First-principles data

We ran GGA-PBE on GeZr2TiO8 (space group Pmm2) and found that its mean electron effective mass is 0.56 m_e. When Mg2CrSeO8 (space group Amm2) is calculated with GGA-PBE (remark: doubtful), the mean electron effective mass is 3.04 m_e. When LiInCl$_4$ (space group R-3m, #166) is calculated with PBE+D3(BJ), the mean electron effective mass is 0.52 m_e. We ran vdW-DF-cx on Sr$_4$AlNbO$_8$ (space group C2/m, #12) (remark: doubtful) and found that its mean electron effective mass is 1.03 m_e. When MgZn$_2$O$_3$ (space group Cc, #9) (-4.5% uniaxial strain along [001], other dimensions held) is calculated with GGA-PBEsol, the mean electron effective mass is 0.25 m_e. We ran GGA-PBE on a 2D slab of S$_3$Br (remark: doubtful: the gap is so narrow that the bands may be inverted) and found that its mean electron effective mass is 3.80 m_e. When Cs$_2$CdSe$_2$O$_6$ (space group R-3m, #166) (+1.5% biaxial strain in the (10-10) plane) is calculated with DFT-LDA, the mean electron effective mass is 0.61 m_e. When Tl$_2$SnSe$_3$ (space group P-1, #2) is calculated with GGA-PBE, the mean electron effective mass is 0.27 m_e. When Zn2CdHgTe4 (space group P-42m) is calculated with GGA-PBE, the mean electron effective mass is 0.03 m_e. We ran WC on BeZnSeTe (space group P3m1, #156) and found that its mean electron effective mass is 0.19 m_e. We ran r²SCAN on jadeite (NaAlSi$_2$O$_6$) (+1.5% biaxial strain in the (001) plane) and found that its mean electron effective mass is 0.44 m_e. When Hf$_3$ZrO$_8$ (space group I-42m, #121) is calculated with GGA-PBE, the mean electron effective mass is 0.81 m_e. When SnPtS$_2$Se$_2$ (space group C2/m, #12) is calculated with DFT-LDA (remark: doubtful: the gap is so narrow that the bands may be inverted), the mean electron effective mass is 0.42 m_e. When alpha-Si$_3$N$_4$ (+0.5% uniaxial strain along [1-100]) is calculated with GFN1-xTB (tight binding), the mean electron effective mass is 0.84 m_e. When Si3N4 (amorphous) is measured, the electron mass is 0.5 m_e (film, approximate value). We ran vdW-DF2 on La$_2$TaNbO$_8$ (space group P2, #3) (on the lattice of Lu2TaNbO8) and found that its mean electron effective mass is 2.04 m_e. When Cs2PbCdCl6 (space group P4/mmm) (-0.5% biaxial strain in the (001) plane) is calculated with GGA-PBEsol, the mean electron effective mass is 0.38 m_e.